Computed values

We ran B3LYP-D4/C-PCM on the first transition state in the aqueous cleavage of the Ge-Ge bond of Ge(OH)-Ge at a corner of a ten-atom cage cut from germanium and capped with H, as on a (111) face (a cluster model of germanium) by HF (3 further explicit waters, etchant at 1 mol/L, associative path; at this point: Ge-F forms) and found that its d(Ge–Ge) for the bond to the leaving group is 2.445 Å, its unsigned wavenumber of the imaginary mode is 68 cm-1, its r(Ge–F, forming) is 2.554 Å and its bond angle between the attacking and departing groups is 80 °. When the second TS for breaking the Ge-Ge bond of Ge(GeH3)(OH)2-GeH3 (model cluster for germanium) by OH⁻ in water (4 further explicit waters, etchant at 1 mol/L, associative path; at this point: Ge-Ge breaks) is calculated with B3LYP-D4/C-PCM, the d(Ge–Ge) for the bond to the leaving group is 3.336 Å and the unsigned wavenumber of the imaginary mode is 60 cm-1. When the third transition state in the aqueous cleavage of the Ge-Ge bond of GeH2(OH)-GeH3 (a cluster model of germanium) by NH2O⁻ (3 further explicit waters, etchant at 1 mol/L, associative path; at this point: H transfer) is calculated with B3LYP-D4/C-PCM, the d(Ge–Ge) for the bond to the leaving group is 4.181 Å and the unsigned wavenumber of the imaginary mode is 1349 cm-1. We ran B3LYP-D4/C-PCM on the second transition state in the aqueous oxidation of the Ge-Ge bond of GeH(GeH3)(OH)-GeH3 (a cluster model of germanium) by peracetic acid with HF (3 further explicit waters, etchant at 1 mol/L, its parts already together, multistep oxidation; at this point: 2 Ge-O bonds form, Ge-Ge breaks and O-O breaks) and found that its d(Ge–Ge) for the bond to the leaving group is 2.591 Å, its unsigned wavenumber of the imaginary mode is 503 cm-1, its r(Ge–O, forming) is 3.221 Å and its bond angle between the attacking and departing groups is 91 °. We ran B3LYP-D4/C-PCM on the second transition state in the aqueous cleavage of the Ge-Ge bond of Ge(OH)2F-GeH3 (a cluster model of germanium) by HF (3 further explicit waters, etchant at 1 mol/L, associative path; at this point: Ge-Ge breaks and H transfer) and found that its d(Ge–Ge) for the bond to the leaving group is 3.539 Å and its unsigned wavenumber of the imaginary mode is 90 cm-1. When the second intermediate in the aqueous cleavage of the Ge-Ge bond of Ge(GeH3)(OH)2-GeH3 (a cluster model of germanium) by F⁻ (4 further explicit waters, etchant at 1 mol/L, associative path; at this point: with the bond broken and a new group on the center) is calculated with B3LYP-D4/C-PCM, the d(Ge–Ge) for the bond to the leaving group is 4.127 Å, the d(Ge–F) of the new bond is 1.794 Å and the bond angle between the newly attached and departing groups is 148 °. When the first transition state in the aqueous cleavage of the Ge-Ge bond of Ge(OGeH3)3-GeH3 (a cluster model of germanium under its native oxide) by HF2⁻ (3 further explicit waters, etchant at 1 mol/L, associative path; at this point: Ge-F forms) is calculated with B3LYP-D4/C-PCM, the d(Ge–Ge) for the bond to the leaving group is 2.422 Å, the unsigned wavenumber of the imaginary mode is 48 cm-1, the r(Ge–F, forming) is 2.686 Å and the bond angle between the attacking and departing groups is 70 °.